Computed values

At the DFT-r2SCAN level, Cu3CdZnIn (No. 186) shows a formation energy from the elements of -0.07 eV per atom.